* orthorhombic LaInO3 [Pnma], Rh substituting for In, 1 in 8: DD-PBE0+SOC computed widest gap near the Fermi level 4.156 eV, computed gap between filled and empty levels 4.156 eV
* orthorhombic Fe1 Ge4 Ni1 Y2 (010) [Amm2], 10.2 Å slab: r2SCAN meta-GGA density of states within about 0.2 eV of the Fermi level 0.541 states/eV per atom, spin polarisation near the Fermi level -1.17 %, largest spin moment on one atom 2.833 μB
* delafossite LaCuO2 [R-3m], Cd substituting for Cu, 12.5% Cd: HSE06 hybrid DFT computed widest gap near the Fermi level 2.123 eV, computed gap between filled and empty levels 0.763 eV, net spin moment of the cell 1 μB, largest spin moment on one atom 0.151 μB
* CrGe2 [Pnma], (001) surface, 12.3 Å film: PBEsol+DMFT largest lasting moment of a d shell in the paramagnet 3.365 μB, largest instantaneous moment of a d shell 3.627 μB
* LaGd5PtMg2 [Amm2]: PET-OMat-S (machine-learned potential) volume 29.9 Å³/atom
* monoclinic Nb11 Ti1 [P2/m]: HSE06 hybrid DFT computed band gap 0.00 eV
* α-nickel(II) molybdate, tantalum-for-nickel substitution (TaNi) (site 1 of 2), on 1 of 4 sublattice sites: vdW-DF-cx (remark: doubtful: the moment doesn't fit the electron count, so bands are partly filled on this k-mesh) net spin moment of the cell 4.489 μB, largest spin moment on one atom 1.398 μB
* Ag2SiSeTe2 [Cm], Ga substituting for Si, 1 in 6: r2SCAN meta-GGA lattice constant a 7.530 Å, lattice constant b 13.05 Å, lattice constant c 6.958 Å, mean distance from the doped site to its 4 nearest neighbours 2.543 Å, change in volume per atom 0.212 %